With r²SCAN, we obtain for Zr2CdIn3 (Cmmm, #65) an energy of formation of -0.39 eV per atom.
With r²SCAN, we obtain for CuMg2AlSe4 (I-4) an energy of formation of -1.10 eV per atom.
With GGA-PBEsol, we obtain for Sc2InC (P63/mmc, #194) an energy of formation of -0.59 eV per atom.
Calculations on Bi4CdSe7 (P-3m1, #164) with HSE06+D3 yield an energy of formation of -0.46 eV per atom.